Computed values

Crystal	Functional	Remark	ΔH_diss(298 K) of the bond [kJ/mol]
gas-phase reaction MoPhCl5 → MoCl5 + Ph	ωB97M(2)//PBE0-D3(BJ)	not checked against measurements	96.4